compound, symmetry, system, theory, remark, result
Mg2In2O5, P63/mmc, -, DFT (PBEsol), -, ΔH_f -2.07 eV/atom
PdCaO3, "P63mc, No. 186", -, evGW0@r2SCAN, -, calculated E_g 3.75 eV
Rb2Cu2STe, Amm2, +1.5% uniaxial strain along [010], DD-RSH-CAM, -, "calculated direct gap E_g,dir 3.537 eV"
IrSr2, "C2/m, No. 12", -, HSE12s+SOC, -, volume 32.5 Å3/atom
C14H8S2, "P21/c, No. 14", -, r2SCAN+D3(BJ), -, shear modulus (VRH average) 5.03 GPa; Young's modulus (Voigt–Reuss–Hill average) 13.22 GPa; Voigt-Reuss-Hill Poisson ratio ν_VRH 0.315
rubidium tribromide, "R-3m, No. 166", -, TM, -, "calculated direct gap E_g,dir 2.613 eV"
Ir3SmB, "Pm-3m, No. 221", "+1.5% biaxial strain in the (001) plane, other dimensions held", DFT (PBEsol), -, ⟨d_NN⟩ 2.296 Å; shortest B nearest-neighbour distance 2.104 Å; d_max from B to its first coordination shell 2.136 Å
Sc4SrCaO8, "P-31m, No. 162", -, DFT (PBEsol), without LO-TO splitting, maximum zone-center phonon frequency (no LO-TO splitting) 852 cm^-1